First-principles data

With vdW-DF-cx, we obtain for the (11-20) surface plane of ZrTiN2 in R-3m (9.3 Å film) a work function φ of 2.91 eV.
With PBEsol, we obtain for the (11-20) surface of BeZrB in P-6m2 (8.5 Å film) a work function φ of 3.83 eV.
Calculations on the (100) surface plane of CuBiOTe in P4/nmm (4.0 Å film) with PBEsol yield a work function φ of 3.78 eV.
Calculations on the (0001) surface plane of hexagonal tantalum disilicide (4.4 Å film) with revPBE yield a work function φ of 4.23 eV. Measurements on TaSi2 (P6222) find a work function of 4.71 eV (298 K).
Calculations on a (11-20)-oriented slab of VB2 (vanadium diboride) (about 8 Å thick, with Mo for the outermost V) with PBE yield a work function φ of 5.11 eV.
With PBE, we obtain for the (11-20) surface plane of LiPt in P-6m2 (4.1 Å film) a work function φ of 4.07 eV.
Calculations on the (010) surface plane of TiSi (titanium monosilicide) in Cmmm (10.3 Å film) with PBEsol yield a work function φ of 3.72 eV.
Calculations on the (11-20) surface plane of RuNiAl4 in R-3m (4.0 Å film) with LDA yield a work function φ of 4.55 eV.
Calculations on a two-dimensional crystal of Ca2CuO2Br2 with PBEsol yield a work function φ of 5.50 eV.
With revPBE, we obtain for the (110) surface plane of CsCl-type LiAg (6.7 Å film) a work function φ of 3.50 eV.
Calculations on the (001) surface plane of beta-iron monoboride (6.0 Å film) with PBE yield a work function φ of 4.66 eV. In experiments on FeB (Pnma), the work function is 3.6 eV.
Calculations on a (10-10)-oriented slab of NbN (niobium mononitride) (about 8 Å thick) with PBE yield a work function φ of 3.63 eV.
With PBE, we obtain for the (010) surface plane of Sn2Si3CGe4 in Cm (7.8 Å film) a work function φ of 4.52 eV.
With PBE, we obtain for a (010)-oriented slab of NiSi (nickel monosilicide) (about 8 Å thick, with Pt for the outermost Ni) a work function φ of 5.00 eV.
With PBEsol, we obtain for the (001) surface plane of PdNi2 in C2/c (6.3 Å film) a work function φ of 5.18 eV.
With PBEsol, we obtain for the (100) surface plane of TaW in Cmmm (6.4 Å film) a work function φ of 4.13 eV.